Calculated properties

Crystal & Case & Functional & Remark & Result \\
\hline
hydrogen-covered silicon (110) surface & reaction SiHCl3(g) + H* → SiHCl2* + HCl(g) (exchange with a surface group; the two bonds swap partners) at a surface Si atom, 1.25 nm² cell & transition-state theory on ωB97M-V//r2SCAN+rVV10 with a CCSD(T) cluster correction & not checked against measurements & log k (base 10, s⁻¹) referenced to the adsorbed state, T = 800 °C -0.3 \\
otherwise H-terminated Si(001)-(2×1) & reaction Ge2H6(g) → GeH3* + GeH3* (dissociative adsorption) at neighbouring atoms of two dimers in one row (bare Ge and bare Ge), 2.36 nm² cell & transition-state theory on HSE06-D3(BJ)//r2SCAN+rVV10 & r2SCAN+rVV10 missed its lab check on barriers & log k (base 10, s⁻¹) referenced to the adsorbed state, T = 800 °C 9.3; log k (base 10, s⁻¹) referenced to the adsorbed state, T = 1000 °C 9.8 \\
α-cristobalite SiO2(101) with 4.9 single silanols per nm² & reaction O-AlMe(OiPr)* + H2O → O-Al(OH)(OiPr)* + CH4 (co-reactant's ligand exchange; following O-H* + AlMe2(OiPr) → O-AlMe(OiPr)* + CH4; the grafted Al is bonded to one O and one OH of the surface), 1.63 nm² cell & transition-state theory on HSE06-D3(BJ)//r2SCAN+rVV10 & r2SCAN+rVV10 missed its lab check on barriers; a lower path may exist & log k (base 10, s⁻¹) referenced to the adsorbed state, T = 300 °C 2.5; log k (base 10, s⁻¹) referenced to the adsorbed state, T = 400 °C 4.1 \\